PBEsol predicts that Ta5In3 (space group Cmmm) has a lowest optical phonon frequency at Γ (imaginary shown as negative) of 84.29 cm^-1.
PBEsol gives B2 RhAl (space group No. 221) ((111) biaxial strain, ε = -2%) a lowest optical phonon frequency at Γ (imaginary shown as negative) of 271.1 cm^-1.
PET-MAD-S 1.6+D3(BJ) (machine-learned potential) predicts that KLi3TiS4 (space group P-43m) has a bulk modulus of 27 GPa.
DD-r2SCANH gives SrCa$_{2}$MgO$_{4}$ (space group No. 65) a calculated band gap E$_{g}$ of 6.49 eV.
PBEsol gives FeCo$_{2}$Pd (space group No. 99) a lattice parameter a of 2.594 Å, a c lattice constant of 7.022 Å, a theoretical density of 9.847 g cm⁻³ and an average nearest-neighbor distance ⟨d$_{NN}$⟩ of 2.467 Å.
PET-OMat-S (machine-learned potential) predicts that Nb$_{2}$N (space group No. 166) (remark: without LO-TO splitting) has a highest-frequency Γ mode without LO–TO splitting of 548 cm^-1.
PET-OMat-S (machine-learned potential) predicts that Ta4Cr3 (space group P6/mmm) (+3.6% uniaxial strain along [0001]) (remark: without LO-TO splitting) has a highest-frequency Γ mode without LO–TO splitting of 319 cm^-1.
PBEsol predicts that CsK$_{2}$PO$_{4}$ (space group No. 121) (under an applied pressure of 5 GPa) has a lowest optical phonon frequency at Γ (imaginary shown as negative) of 43.19 cm^-1, an orientationally averaged electronic relative permittivity ε$_{r}$,∞ of 2.745, a long-wavelength index of refraction (isotropic average) of 1.657 and a n$_{e}$ − n$_{o}$ of 0.008.
rVV10 gives NbSnS$_{2}$Se$_{2}$ (space group No. 164) ((0001) biaxial strain, ε = -1.2%) a mean atomic volume of 22.7 Å3/atom.
r²SCAN gives B$_{2}$PAs (space group No. 115) ((100) biaxial strain, ε = -0.75%) a mean atomic volume of 12.5 Å3/atom.
r²SCAN predicts that Mg$_{6}$LaHf (space group No. 123) has a formation enthalpy of 0.04 eV/atom.
revTPSS gives Ti$_{2}$MnRu (space group No. 225) a total magnetic moment per atom of 0.09 μB per atom.